First-principles data

r²SCAN with semicore states run on a-In-Zn-O (cation ratio In:Zn = 1:5), Zn atom (bonded to 4 O at 1.91 to 2.07 Å), defect-free, melt-quenched sample 2 (remark: such values missed their lab check; a learned potential made the glass) finished: quadrupole coupling C_Q of ⁶⁷Zn = 25.5 MHz